Task: estimate the RPA on RPBE's orbitals, for r²SCAN's lowest face result for ScVRu2 (space group Fm-3m).
Answer: E_surf (RPA) 2.64 J/m2

Task: estimate the RPA on RPBE's orbitals, for r²SCAN's lowest face result for cubic barium stannate.
Answer: E_surf (RPA) 1.34 J/m2

Task: estimate the RPA on RPBE's orbitals, for r²SCAN+rVV10's lowest face result for ThSi (space group Fm-3m).
Answer: E_surf (RPA) 1.23 J/m2

Q: What does RPA on RPBE's orbitals, for r²SCAN's lowest face give for CuZn2Al (space group Pmm2)?
A: The E_surf (RPA) is 0.76 J/m2.

Q: What does RPA on RPBE's orbitals, for r²SCAN+rVV10's lowest face give for Na2NiPt2Si3 (space group P3m1)?
A: The E_surf (RPA) is 0.24 J/m2.

Task: estimate the RPA on RPBE's orbitals, for r²SCAN+rVV10's lowest face result for Sc2Ta2W3Re2 (space group I4/mmm).
Answer: E_surf (RPA) 1.02 J/m2

Q: What does RPA on RPBE's orbitals, for r²SCAN+rVV10's lowest face give for Mo2N3 (space group P63/mmc)?
A: The E_surf (RPA) is 1.32 J/m2.

Task: estimate the RPA on RPBE's orbitals, for r²SCAN's lowest face result for Sc5Ir4Ga (space group Cmmm).
Answer: E_surf (RPA) 1.95 J/m2